Computed values

Calculations on a neutral Au vacancy (next to 10 Au and 2 Bi) in Au7Bi (space group Fm-3m) (32-atom cell) with r2SCAN+rVV10 yield a mean density of states in a window of roughly ±0.4 eV centred on E$_F$ of 0.325 states/eV per atom.
With SCAN+rVV10, we obtain for the (010) surface plane of Hf$_2$MoPtSi$_2$ (space group No. 26) (slab thickness = 15.4 Å) a work function φ of 4.4 eV.
Calculations on a neutral Mo vacancy defect (next to 6 Al and 8 Mo) in Mo$_4$Al$_3$ (space group No. 139) (Al-rich environment, 35 atoms per supercell) with r2SCAN-L (remark: doubtful: it includes the strain energy of another functional's geometry) yield a ΔE$_f$ of 2.6 eV.
Calculations on the (10-10) surface plane of Rb$_2$AgCoCl$_6$ (space group No. 164) (slab thickness = 17.8 Å) with WC yield a VBM depth below vacuum of 4.6 eV.
With HISS, we obtain for the (100) surface of Mg4AgCu (space group I422) (6.5 Å film) (remark: doubtful) a mean density of states in a window of roughly ±0.2 eV centred on E$_F$ of 0.332 states/eV per atom.
With GGA-PBEsol, we obtain for the (10-10) surface plane of Mg$_3$PtAl$_3$Ge$_2$ (space group No. 189) (slab thickness = 11.7 Å) a mean density of states in a window of roughly ±0.2 eV centred on E$_F$ of 0.227 states/eV per atom.
Calculations on a neutral C vacancy in NaBa4CuC2O10 (space group I-42m) (36-atom cell, from the pure elements) with MS-B86bl (remark: doubtful: it includes the strain energy of another functional's geometry) yield a ΔE$_f$ of 6.2 eV.
Calculations on the (001) surface plane of YAgS$_2$ (space group No. 113) (slab thickness = 12.2 Å) with GGA-PBEsol yield an electron affinity χ of 3.7 eV.
With PET-OMat-S (machine-learned potential), we obtain for Ti3Cu2 (space group I4/mmm) a ΔH$_f$ of -0.1 eV per atom.
Calculations on the (11-20) surface plane of CsInBiH (space group No. 156) (slab thickness = 7.1 Å) with MVS yield a calculated E$_g$^dir of 1.529 eV.
Calculations on Ge substituting for P (site 3 of 3) in B5P3AsSb (space group R3m) (1 in 12) with optB88-vdW yield a calculated largest gap near E$_F$ of 0.666 eV and a calculated HOMO-LUMO gap of 0.000 eV.
With v2-sregTM, we obtain for Ni$_3$AuSn$_6$ (space group No. 166) a mean density of states in a window of roughly ±0.2 eV centred on E$_F$ of 0.367 states/eV per atom.
Calculations on the (11-20) surface of CsScS2 (space group P63/mmc) (7.7 Å film) with HISS yield a calculated E$_g$^dir of 3.689 eV.
Calculations on the (010) surface plane of CoCuInBi (space group No. 26) (slab thickness = 5.5 Å) with HISS yield a net magnetization of 0.4 μ_B/atom.
Calculations on the (001) surface plane of lanthanum orthoantimonate (space group No. 88) (slab thickness = 8.7 Å) with optB88-vdW (remark: doubtful: it includes the strain energy of another functional's geometry) yield a surface formation energy of 1.1 J/m^2.
With HSE, we obtain for the (11-20) surface plane of Hf$_2$TaC$_2$N (space group No. 156) (slab thickness = 4.8 Å) a calculated energy band gap of 0.0 eV.
With r2SCAN+SOC, we obtain for a substitutional Al impurity at the Si site in Co$_2$HfSi$_2$ (space group No. 139) (1 out of 10) a mean density of states in a window of roughly ±0.4 eV centred on E$_F$ of 0.472 states/eV per atom.
With r²SCAN, we obtain for CdCrF6 (space group R-3) a largest atomic spin magnetic moment of 1.726 Bohr magnetons.
With HSE12s, we obtain for the (110) surface plane of MgLa$_2$Al (space group No. 225) (slab thickness = 5.4 Å) (remark: doubtful: it includes the strain energy of another functional's geometry) a surface formation energy of 0.9 J/m^2.
With r2SCAN+rVV10, we obtain for a substitutional Ag impurity at the Cu site in SrAu$_2$Cu (space group No. 166) (1 out of 8) a mean density of states in a window of roughly ±0.4 eV centred on E$_F$ of 0.267 states/eV per atom.
Calculations on the (001) surface of CrNi2 (space group I4/mmm) (10.7 Å film) with BLYP yield a work function φ of 4.2 eV.
With SOGGA, we obtain for the (001) surface of GeO2 (space group C2/m) (15.1 Å film) a VBM depth below vacuum of 8.1 eV.
With r²SCAN, we obtain for Ti3Bi (space group C2) a mean density of states in a window of roughly ±0.4 eV centred on E$_F$ of 0.977 states/eV per atom.
Calculations on Sn substituting for Ga in GaB4P5 (space group R3m) (1 in 4) with HSE yield a substitutional energy of 2.8 eV.